According to DFT (r2SCAN), Ba1 I1 S6 Tl1 [P-6m2, no. 187] has a V/N of 32.6 Å³ per atom. At the LAK level, Mo1 P2 [Cmc2<sub>1</sub>, no. 36] ([100] axis strained uniaxially by -0.5%) shows a N(E) within ~0.2 eV of E<sub>F</sub> of 0.151 states/eV per atom. According to DFT-LDA, C2 Nb2 Ti1 [Immm, no. 71] has a V/N of 12.4 Å³ per atom. According to DFT-LDA, Hf1 N4 Ti1 Zr2 [Pmmm, no. 47] (remark: doubtful: it includes the strain energy of another functional's geometry) has an E<sub>form</sub> of -2.15 eV atom⁻¹.